DFT results

crystal & space group & case & method & result & lab value \\
\hline
NbPt2Se3Te3 & Cm & - & rev-vdW-DF2 & cell volume per atom 24.6 A^3/atom & - \\
BaMgZn2 & R3m & +2% uniaxial strain along [0001] & HSE06 & computed energy gap 0.00 eV & - \\
tetragonal AlPtRuTi & I-4m2 & - & r²SCAN & volumetric mass density 10.73 g/cm^3; mean nearest-neighbor separation 2.664 Å; cell length a 4.135 Å; cell length c 6.718 Å; average nearest-neighbor distance at the 12-coordinate Ru site 2.750 Å & - \\
cubic NbC & - & -1.6% biaxial strain in the (110) plane & SCAN & computed energy gap 0.00 eV & unstrained NbC (NaCl type, Fm-3m): band gap 0 eV (a metal, no gap) \\
trigonal Co6USc3Ge2 & P3m1 & +3% biaxial strain in the (0001) plane & r²SCAN & cell volume per atom 14.4 A^3/atom & - \\
trigonal AlAu6La2 & P-3m1 & +1.6% uniaxial strain along [0001] & MACE-MPA-0 (machine-learned potential) & cell volume per atom 22.3 A^3/atom & - \\
tetragonal Li5PTe & P4/mmm & - & MS2 & hole effective mass (harmonic mean over directions) 0.524 m_e & - \\
monoclinic CuAsSe4 & C2/m & - & rev-vdW-DF2 & cell volume per atom 20.1 A^3/atom & - \\
orthorhombic CoPt2W & Cmcm & on the lattice of WRh2Co & PBEsol & mean nearest-neighbor separation 2.570 Å; average nearest-neighbor distance at the 12-coordinate Pt site 2.650 Å & - \\
rhombohedral NiCo3Pt & R3m & -1.5% uniaxial strain along [010] & PBEsol & density of states N(E) averaged over approximately E_F ± 0.2 eV 1.123 states/eV per atom; spin polarisation near the Fermi level -71.31 %; largest on-site spin moment 1.795 Bohr magnetons; E_strain 3.031 meV per atom; applied uniaxial stress (σ > 0 for tension) -5.527 GPa & - \\
tetragonal Ru4TaNb3 & P4/mmm & - & PBEsol & density of states N(E) averaged over approximately E_F ± 0.2 eV 0.894 states/eV per atom; Voigt–Reuss–Hill shear modulus 80.17 GPa; aggregate Young's modulus Y (VRH) 217.2 GPa; single-crystal elastic constant C11 412.7 GPa; single-crystal elastic constant C12 151.8 GPa; single-crystal elastic constant C13 187.1 GPa & - \\
tetragonal Au9MnTa2 & P4/mmm & - & LDA & density of states N(E) averaged over approximately E_F ± 0.4 eV 1.127 states/eV per atom; spin polarisation near the Fermi level -16.73 %; largest on-site spin moment 4.217 Bohr magnetons & - \\